Simulation summary

| crystal | symmetry | method | mean atomic volume [Å3/atom] |
|---|---|---|---|
| CsInWO4BrCl | C2/m | HSE | 24.3 |
| AlInS2 | R3m | HSE06+D3 | 22.9 |